Calculated properties

We ran PBEsol+DMFT on Co8Ni (space group I4/mmm) and found that its maximum PM-phase persistent d-shell moment is 0.843 μ_B and its largest instantaneous d-shell magnetic moment is 1.642 μ_B. We ran PBEsol+DMFT on Co_Ni in weberite Na2NiFeF7 (1 out of 4) (remark: not the ground state) and found that its maximum PM-phase persistent d-shell moment is 4.832 μ_B and its largest instantaneous d-shell magnetic moment is 4.848 μ_B. We ran PBEsol+DMFT on the (0001) surface plane of RhPt2Al4 (space group R-3m) (d_slab = 13.7 Å) and found that its maximum PM-phase persistent d-shell moment is 0.026 μ_B, its largest instantaneous d-shell magnetic moment is 1.109 μ_B and its quasiparticle mass renormalization is 1.016. When Zn_Cu in CuAsO4 (space group I-4) (1 out of 4) is calculated with PBEsol+DMFT, the maximum PM-phase persistent d-shell moment is 0.028 μ_B and the largest instantaneous d-shell magnetic moment is 0.825 μ_B. When As_Se (site 1 of 4) in vanadium diselenide (space group P-6m2) (1 out of 24) is calculated with PBEsol+DMFT, the maximum PM-phase persistent d-shell moment is 0.703 μ_B and the largest instantaneous d-shell magnetic moment is 1.942 μ_B. We ran PBEsol+DMFT on V_Hf^× in ScHfCo2 (space group P4/mmm) (32-atom simulation cell) and found that its maximum PM-phase persistent d-shell moment is 0.380 μ_B and its largest instantaneous d-shell magnetic moment is 1.464 μ_B. We ran PBEsol+DMFT on the (10-10) surface plane of TaRuCo (space group P63/mmc) (d_slab = 7.3 Å) and found that its maximum PM-phase persistent d-shell moment is 0.712 μ_B, its largest instantaneous d-shell magnetic moment is 1.518 μ_B and its quasiparticle mass renormalization is 2.057. We ran PBEsol+DMFT on a sheet of manganese disulfide (space group R-3m) (layer count 1) and found that its maximum PM-phase persistent d-shell moment is 2.947 μ_B and its largest instantaneous d-shell magnetic moment is 3.212 μ_B. When the (001) surface plane of Ir2Co5 (space group C2/m) (d_slab = 5.6 Å) is calculated with PBEsol+DMFT, the maximum PM-phase persistent d-shell moment is 1.187 μ_B, the largest instantaneous d-shell magnetic moment is 1.782 μ_B and the quasiparticle mass renormalization is 2.497. We ran PBEsol+DMFT on TaNbCo5Ni (space group P4/mmm) and found that its maximum PM-phase persistent d-shell moment is 0.229 μ_B and its largest instantaneous d-shell magnetic moment is 1.727 μ_B. We ran PBEsol+DMFT on RuBiO4 (space group P21/c) and found that its maximum PM-phase persistent d-shell moment is 1.097 μ_B, its largest instantaneous d-shell magnetic moment is 1.938 μ_B and its quasiparticle mass renormalization is 2.166. We ran PBEsol+DMFT on a neutral S vacancy (next to 3 W) in NbW3S4Se4 (space group P-6m2) (36-atom cell) and found that its maximum PM-phase persistent d-shell moment is 0.224 μ_B and its largest instantaneous d-shell magnetic moment is 1.691 μ_B.